The band of the C-H stretch of CH3 bonded to N (the 4th highest in wavenumber of 7 such; 5 modes per cell) at the reacting site after the step Ta(NMe2)5 → Ta(NMe2)4* + NMe2* on Ru(0001) (clean) (1.0 nm² cell) was studied in rev-vdW-DF2 (remark: not checked against measurements; the product may have lower forms), where its infrared intensity (per cell, field normal to the surface) equals 57 km/mol.